formula & symmetry & system & theory & remark & result \\
\hline
amorphous 3:1:1 indium-gallium-zinc oxide & - & In atom (bonded to 3 O and 2 H; to 5 O without the defect; 1.85 Å from the defect) at an O vacancy holding two H (charge 0; as two H on metals; the missing O was bonded to 2 In and 1 Ga; nearest metals In at 1.8 Å, Ga at 2.0 Å, In at 2.9 Å, Zn at 3.1 Å and In at 3.3 Å) & DFT (r2SCAN) & such values missed their lab check, which had only other elements; a learned potential made the glass; includes a lasting rearrangement of the glass & ¹¹⁵In nuclear quadrupole coupling constant (C_Q) 375 MHz; asymmetry parameter of the nuclear quadrupole interaction 0.23 \\
amorphous HfO2 with a surface fluorine density of 6.7 nm⁻² & - & surface F atom (bonded to Hf, and to Hf of the adsorbate; 1.9 Å below the adsorbate-free surface's top heavy atom) beside intact adsorbed HfCp(NMe2)3, coverage 0.84 × 10¹⁴ cm⁻² & PBEsol ΔSCF on r²SCAN+rVV10 geometries & its lab check passed, but had no case like this; one small patch, and a learned potential made the glass; the surface is metastable, as it has a lower form & F 1s core-level binding energy (CLBE, from the surface's pre-adsorption vacuum level, aligned to one measured peak) 691.25 eV \\
TiN & Fm-3m & (7 11 9)-oriented surface, unreconstructed step, vicinal (111) with N-terminated terraces, second-lowest-energy edge in PBEsol at midway chemical potentials, least-coordinated atom N (2 neighbours), stoichiometric & LDA on rescaled PBEsol geometries & not checked against measurements; may include a rearrangement that the flat terrace's cell can't make & surface formation energy (chemical potentials midway between the pure elements' limits) 4.38 J/m² \\
a-InZnO (In:Zn = 1:3) & - & O atom (bonded to 2 In and 2 Zn; 3.59 Å from the defect) at an O vacancy (charge +2; the missing O was bonded to 1 In and 4 Zn; nearest metals Zn at 2.0 Å, Zn at 2.1 Å, Zn at 2.3 Å, In at 2.4 Å and Zn at 3.0 Å) & LAK on r²SCAN geometries & such values missed their lab check; a learned potential made the glass; includes a lasting rearrangement of the glass; the sign means little, as η is near 1 & electric quadrupole coupling constant C_Q of the O-17 nucleus -1.00 MHz \\
4H-SiC & - & silicon–oxygen complex (Si_{C}–O_{i}), lowest-energy configuration for each charge state & DFT (r2SCAN) & not checked against measurements & relaxation volume ΔV_rel of the +2 charge state, Fermi energy at the valence band edge 17.6 Å3; relaxation volume of the defect with charge +2, electron chemical potential at the CBM 18.3 Å3; formation energy shift per percent of tensile biaxial (001) strain, q = +2, at E_F = E_V -413 meV/%; minimum ∂E_form/∂ε over orientations, uniaxial tension along [100] with lateral relaxation, charge state +2, Fermi level at E_v -280 meV/%; maximum strain derivative of the defect formation energy over orientations, uniaxial tension along [100], charge state +2, Fermi level at the VBM 35 meV/% \\
gas-phase proton-transfer reaction SiHCl2OH + H2O → SiCl2(OH)2 + H2 & - & - & transition-state theory with Eckart tunneling on PW6B95-D3(BJ)//ωB97X-D3(BJ) & the same calculation in ωB97M-V missed its lab check on rates & log₁₀ of the second-order rate constant (cm³ molecule⁻¹ s⁻¹) in the infinite-pressure limit at 100 °C -32.0; log₁₀ of the second-order rate constant (cm³ molecule⁻¹ s⁻¹) in the infinite-pressure limit at 200 °C -28.3; log₁₀ of the second-order rate constant (cm³ molecule⁻¹ s⁻¹) in the infinite-pressure limit at 300 °C -25.8; log₁₀ of the second-order rate constant (cm³ molecule⁻¹ s⁻¹) in the infinite-pressure limit at 400 °C -24.0 \\
Ni monomer on bare TiC(100) & - & - & r²SCAN+rVV10 & this method missed its lab check on metal adatoms & adatom binding energy relative to the free atom (negative = bound) -3.224 eV \\
the reaction RuOF4* → RuOF3* + F* on Ru(0001) precovered with 13.8 Al per nm² & - & 1.02 nm² cell & harmonic transition-state theory on rev-vdW-DF2 & this method missed its lab check on clean surfaces' barriers; may be too fast, as any rise to the separated fragments isn't counted; further bonds break past the saddle & log10 of the reaction probability per incident gas molecule at 300 °C 0.0 \\
a free-standing (010) film of 6 cation layers cut from polar orthorhombic (Pca21) HfO2 & - & polar axis c, 2×1 cell, bare, doped with 2 Al for Hf and 1 O vacancy per 53 Å² cell, dopants in the outermost cation layer at the face with the higher vacuum level before doping & r²SCAN+rVV10 & not checked against measurements & Al incorporation energy with corundum as the source and monoclinic HfO2 as the sink 0.147 eV per Al; doping-induced change in the vacuum-level step (face with the higher undoped vacuum level minus face with the lower) -0.27 eV \\
Si & - & gold–oxygen complex (Au_{Si}–O_{i}), lowest-energy configuration for each charge state & DD-r²SCAN & - & lowest of the three principal elastic dipole components, charge -1, Fermi level pinned to the VBM (positive = lattice dilation) -3.1 eV; intermediate principal double-force moment of the defect (elastic dipole, positive = expansive), charge -1, Fermi level at the top of the valence band 9.8 eV; largest principal value of the elastic dipole tensor in charge state -1 with the Fermi level at the VBM (positive for lattice expansion) 17.3 eV \\
IrAl & Pm-3m & Ar trapped at a vacancy of Al, Ar next to 8 Ir and 6 Al & DFT (r2SCAN) & not checked against measurements; the real crystal is probably full of vacancies, unlike this ideal one; the small cell strains the interstitial, raising its energy & binding energy E_b between the vacancy and the Ar interstitial (zero-point vibrations omitted, positive if binding is favourable) 7.52 eV; interstitial Ar–vacancy binding energy including zero-point energy (positive = attractive) 7.53 eV \\
isolated Bi adatom at a close-packed step edge of Ni(100) & - & - & r²SCAN+rVV10 & this method missed its lab check on metal adatoms & E_ads(step foot) relative to the gas-phase atom (negative = exothermic) -4.537 eV \\
clean rutile TiO2 (110) surface & - & ordered monolayer of the carboxylic acid C11H5F17O2 (R-COOH → RCOO* + H*, R = 1H,1H,2H,2H-perfluorodecyl, H* on a surface anion), areal density 3.49 nm⁻², 2-molecule supercell & rev-vdW-DF2 & sensitive to the slab's thickness; protons moved, so the layer isn't quite the equation's product & tail gauche bond count 1 per cell; average number of bonds anchoring the adsorbate to the surface 1.5 per molecule; mean molecule–substrate oxygen–titanium bond distance 2.12 Å \\
α-Al2O3 & - & tantalum-for-aluminum substitution (Ta_{Al}), charge -3, spin 1/2, about C1 symmetry, nucleus: Ta with 6 O at 2.10 to 2.24 Å, part of the defect and with the most spin & r²SCAN on HSE06 geometries & transition-metal guests' couplings missed their lab check; this charge is never the stable one; the orbital term is left out, and may be large; the isotropic part lacks core polarization; in a test radical the isotropic part was over 25% off the all-electron value & A_dip(¹⁸¹Ta) (A∥ = A_iso + 2A_dip) -44.0 MHz \\
cubic Sc2O3 & Ia-3 & Sr on Sc's site, on the 8a site with 6 O neighbours at a mean 2.12 Å & DD-RSH-CAM & a lower state may be missing; this method missed its lab check & lowest stable net charge -1 e \\
a-InGaO (In:Ga = 1:1) & - & O atom (bonded to 3 In and 1 Ga; 2.18 Å from the defect) at an O vacancy (charge +2; the missing O was bonded to 3 In and 1 Ga; nearest metals In at 2.0 Å, In at 2.1 Å, Ga at 2.3 Å, In at 2.5 Å and Ga at 3.3 Å) & HSE06 on r²SCAN geometries & such values missed their lab check; a learned potential made the glass & electric quadrupole coupling constant C_Q of the O-17 nucleus 3.04 MHz \\
gaseous Cr(CO)5(PF3) & - & name: pentacarbonyl(trifluorophosphine)chromium & binary-encounter-Bethe (BEB) theory on Hartree-Fock orbitals with an ωB97M-V threshold & not checked against measurements; its ionization threshold is unsure & total ionization cross section at an incident electron energy of 10 eV 0.155 Å²; total ionization cross section at an incident electron energy of 12 eV 0.606 Å²; total ionization cross section at an incident electron energy of 15 eV 1.27 Å²; total ionization cross section at an incident electron energy of 20 eV 3.25 Å²; total ionization cross section at an incident electron energy of 30 eV 9.41 Å²; total ionization cross section at an incident electron energy of 50 eV 16.2 Å² \\
one Co adatom at the A step of Au(111), the step with a square microfacet & - & - & DFT (PBEsol) & the same calculation in r2SCAN+rVV10 missed its lab check on barriers & upper-terrace diffusion barrier (hopping) 0.110 eV; E_d for hopping along the lower side of the step edge 0.713 eV; step-descent barrier by hopping, from the upper step edge 0.526 eV; Ehrlich–Schwoebel barrier for hopping (step-descent saddle energy minus terrace saddle energy) 0.326 eV; step-descent barrier by exchange, from the upper step edge 0.087 eV; ES barrier for descent by exchange, E_saddle(step) − E_saddle(terrace) -0.113 eV \\
cleavage by two HF of the Si–N bond of Si(OSiH3)(NH2)2–NHSiH3, a silicon oxynitride cluster, in aqueous medium & - & 1 M pre-complexed etchant, +3 explicit H2O, associative route & r²SCAN-D4/SMD//B3LYP-D4 & this method missed its lab check; the change with temperature is unreliable; probably overstates the barrier, as another protonated group would leave first; another path, with a much lower barrier, may be taken instead; ωB97M-V's Si-N barriers are far below those from measured etch rates & common logarithm of the transition-state theory (TST) rate per bond per second with 1 molar pre-associated etchant at 80 °C 9.0 \\
CH3CH2I* → CH2CH2I* + H* on Mo(110) already carrying 10.7 × 10¹⁴ F adatoms/cm² & - & slab cell with a surface area of 1.12 nm² & optB88-vdW//rev-vdW-DF2 & the same calculation in rev-vdW-DF2 missed its lab check on clean surfaces' barriers; the layer has a lower arrangement that the search missed; the barrier may be too high, as the path starts above the reactants' lowest state; the layer rearranges into a higher form than its reference, and a lower one may exist; the clean surface's value is doubtful & E_TS(covered) − E_TS(clean), both relative to the gas phase 1.31 eV \\
YAG (Y3Al5O12) & - & bismuth-for-yttrium substitution (Bi_{Y}) & DD-RSH-CAM & spin-orbit coupling matters here, and is left out; a charge may not be stable; the host's gap may be too wide & (1+/2+) thermodynamic transition level above the valence band edge 2.27 eV; (1+/2+) thermodynamic transition level below the conduction band edge 5.81 eV; (0/1+) thermodynamic transition level above the valence band edge 2.48 eV; donor ionization energy (0/1+) 5.60 eV \\
surface reaction SiF3_ads → SiF2_ads + F_ads on CoSi2(110), Co/Si termination & - & - & optB88-vdW//rev-vdW-DF2 & not checked against measurements & surface reaction energy ΔE, each adsorbate in its own cell 0.41 eV \\
(110)-oriented tungsten with 10.6 × 10¹⁴ chlorine atoms/cm² added to its bare surface & - & recoil ejection of WCl from the surface, center-of-mass impulse on WCl along the outward normal, with its W atom 2.38 Å below the highest atom and 10 W-W bonds to the substrate, cell area 0.85 nm², T = 0 K & RPBE on r²SCAN geometries & the same calculation in r2SCAN missed its lab check on differences between elements' cohesive energies & unrelaxed removal energy of neutral WCl (all atoms fixed) 7.37 eV \\
gas-phase proton-transfer reaction SiH(CH3)(OCH3)2 + CH3OH → SiH(OCH3)3 + CH4 & - & - & CCSD(T)//ωB97X-D3(BJ) & - & reaction enthalpy ΔH_r (298 K) -117.1 kJ/mol \\
O vacancy with added F near the interface of HfO2/SiO2 on Si(001) & - & depth 0.1 Å into a-SiO2 above interface 1, the upper Si(001) face & hybrid DFT (HSE06) & one site in one model & total spin magnetic moment (q = 0) 1 Bohr magnetons; nearest-neighbour distance of the F atom (F–Si), q = 0 1.620 Å; Q(F) from IAO analysis, charge state 0 -0.54 e; largest atomic Hirshfeld spin population, on Si, charge state 0 0.47 Bohr magnetons \\
amorphous In-Zn oxide (In:Zn = 2:1) & - & O atom (bonded to 1 In and 2 Zn at 1.92 to 2.08 Å), defect-free, quenched sample 4 & HSE06 on r²SCAN geometries & such values missed their lab check; a learned potential made the glass & electric quadrupole coupling constant C_Q of the O-17 nucleus 4.39 MHz \\
diamond-cubic Ge & Fd-3m & Ga on Ge's site next to a vacancy of Ge, at the measured lattice, charge -2, spin 1/2, about Cs symmetry, nucleus: Ga with 3 Ge at 2.43 Å, part of the defect, 3.73 Å from the atom with the most spin & hybrid DFT (HSE06) & probably depends on the cell's size; sensitive to the k-mesh; the isotropic part lacks core polarization & A_iso(⁶⁹Ga) -14.0 MHz; axial hyperfine coupling constant b of ⁶⁹Ga (with A∥ = a + 2b) 2.21 MHz \\
aqueous cleavage of the Si-O bond of Si-OH at a bridgehead of the cage Si(OSiH2O)3SiH (a cluster model of SiO2) by H3PO4 & - & 3 added explicit waters, c(etchant) = 1 mol/L, along the associative path & ωB97M-V/SMD//B3LYP-D4 & this method missed its lab check & free energy of activation ΔG_act (25 °C, max. rise from reactants or any prior minimum) 63.2 kJ/mol; log10(k_Eyring/s⁻¹) per bond at 25 °C with 1 mol/L etchant 1.7; Eyring log(k_2/M⁻¹ s⁻¹) per bond at 25 °C and infinite dilution 1.7 \\
GaAlAs2:Si (P-4m2, 12.5% of Al sites, [Si] = 1.4×10²¹ cm⁻³) & - & ordered alloy, neutral dopants in a periodic supercell, undoped r2SCAN lattice parameters & DFT (r2SCAN) & not checked against measurements & difference in Fermi level depth in the conduction band (with SOC minus without, undoped host, rigid bands, equal electron count) -0.001 eV \\
Pd on Ta's site in amorphous Cu50Ta50 & - & mean over sites & DFT (r2SCAN) & a learned potential made the glass & net Bader charge of Pd -0.96 e; V_B(Pd) 18.2 Å3; on-site magnetic moment of Pd 0 Bohr magnetons; minimum interatomic distance to Pd 2.54 Å \\
the gas-phase dissociation YEt2(NH2)⁻ (rearranged) → YEt(NH2) + C2H5⁻ & - & - & ωB97M-V//ωB97X-D3(BJ) & not checked against measurements & D(0 K) 3.33 eV \\
hydroxylated monoclinic ZrO2(-111), with 4.5 bridging OH per nm² & - & surface Zr atom (bonded to 6 O, and to N of the adsorbate; 1.3 Å below the adsorbate-free surface's top heavy atom) beside the adsorbed product of the step O-H* + O-Hf(NEtMe)3* → (O)2Hf(NEtMe)2* + HNEtMe (earlier: Hf(NEtMe)4 binds at O-H and loses NEtMe as HNEtMe), coverage 0.75 per nm² & HSE06 ΔSCF on r²SCAN+rVV10 geometries & its lab check passed, but had no case like this; the product may have lower forms; less sure for a transition metal in a compound & ΔBE(Zr 3d5/2) vs. the substrate peak -0.11 eV \\